Computed values

DFT (r2SCAN) run on InGaZnO4 (amorphous, quench rate = 3 K/ps), In atom (bonded to 6 O; 3.69 Å from the defect) at interstitial H (charge -1; as H on metal; nearest metals Zn at 1.7 Å, Zn at 1.9 Å, In at 2.2 Å, Ga at 2.7 Å and Ga at 3.1 Å) (remark: not checked against measurements; a learned potential made the glass; usually not the lowest form at this charge; includes a lasting rearrangement of the glass; without the cell's charged background, about 0.2 eV higher per unit of positive charge; with the core hole its sign may differ) finished: In 1s binding energy shift without final-state effects, relative to the In average in the defect-free film = -0.49 eV, change in the atom's initial-state In 1s binding energy on introducing the defect = 0.00 eV